Ca2Mg10AlIn2Ga [C2] was studied in DFT (PBEsol) (remark: doubtful: the k-mesh, or the interpolation on it, may be too coarse), where its length of lattice vector a equals 9.824 Å, its b equals 11.63 Å, its c lattice constant equals 6.908 Å and its β angle of the conventional unit cell equals 110.6 degrees.
Ca2Y3S6 [C2/m, no. 12] was studied in r2SCAN meta-GGA, where its length of lattice vector a equals 6.828 Å, its b equals 11.81 Å and its c lattice constant equals 6.919 Å.
Within r2SCAN meta-GGA, Si(Sb) (site 3 of 6) in InGa2Sb3 [P3m1, no. 156] (on 1 of 18 sublattice sites) is found to have a length of lattice vector a of 4.408 Å, a c lattice constant of 21.67 Å, an average nearest-neighbor distance at the 4-coordinate dopant site of 2.454 Å and a volumetric strain based on volume per atom of -1.999 %.
Within r2SCAN meta-GGA, YHfPt6 [P4/mmm, no. 123] is found to have a length of lattice vector a of 4.052 Å and a c lattice constant of 8.099 Å.
Within r2SCAN meta-GGA, Cl(C) in YRu2Zn2C [P4/mmm, no. 123] (on 1 of 4 sublattice sites) is found to have a length of lattice vector a of 4.116 Å, a c lattice constant of 5.532 Å, an average nearest-neighbor distance at the 4-coordinate dopant site of 2.313 Å and a volumetric strain based on volume per atom of 4.441 %.
Within r2SCAN meta-GGA, WPt3 [Pmmn, no. 59] is found to have a length of lattice vector a of 4.575 Å, a b of 5.488 Å and a c lattice constant of 4.850 Å.
Within DFT (PBEsol), bismuth tetratitanate [C2/m, no. 12] is found to have a length of lattice vector a of 14.68 Å, a b of 3.766 Å and a c lattice constant of 10.14 Å.
P(N) in Mn8N [Fm-3m, no. 225] (on 1 of 4 sublattice sites) was studied in r2SCAN meta-GGA (remark: doubtful: the cells may be in different spin or electronic states, so their differences needn't come from the stated change), where its length of lattice vector a equals 7.715 Å, its average nearest-neighbor distance at the 6-coordinate dopant site equals 2.202 Å and its volumetric strain based on volume per atom equals -1.372 %.